{"formula": "Co2CuNi", "sg": "P2_1/m", "case": "-1.5% [100] uniaxial strain", "xc": "GGA-PBEsol", "cell parameter a [angstrom]": 4.226, "cell parameter along the b axis [angstrom]": 2.475, "length of lattice vector c [angstrom]": 8.205, "density [g/cc]": 9.450, "mean distance to the closest neighbouring atom [angstrom]": 2.422, "distance from cobalt to the closest atom in its first coordination shell [angstrom]": 2.409}
{"formula": "HfSSe7Sn3", "sg": "P3m1", "xc": "LDA", "harmonic mean of the directional hole effective masses [m_e]": 0.243}
{"formula": "CrMg3N4", "sg": "C2/m", "xc": "HLE16", "calculated Eg (direct) [eV]": 1.317}
{"formula": "Mn2Co21B6", "sg": "Fm-3m", "case": "at 3 GPa", "xc": "r²SCAN", "cell parameter a [angstrom]": 10.37, "density [g/cc]": 8.422, "mean distance to the closest neighbouring atom [angstrom]": 2.101, "distance from manganese to the closest atom in its first coordination shell [angstrom]": 2.382, "largest Mn–ligand distance in the first coordination shell [angstrom]": 2.382, "volume strain εV [%]": -1.350}
{"formula": "O4PbSi", "sg": "F-43m", "xc": "HSE", "lowest ω_opt(Γ) (< 0 if imaginary) [1/cm]": -146.0}
{"formula": "Mg3OSe2", "sg": "Immm", "xc": "r²SCAN", "E_f [eV/atom]": -1.70}
{"formula": "cassiterite (tin dioxide)", "case": "-0.75% biaxial strain parallel to (100)", "xc": "r²SCAN", "harmonic mean of the directional hole effective masses [m_e]": 1.439, "ΔE vs. the undeformed cell [meV/atom]": 1.365, "average in-plane stress (tensile positive) [GPa]": -2.186}
{"formula": "H12O9TeZn", "sg": "R3", "case": "under 3 GPa pressure", "xc": "GGA-PBEsol", "remark": "doubtful", "harmonic mean of the directional hole effective masses [m_e]": 2.822}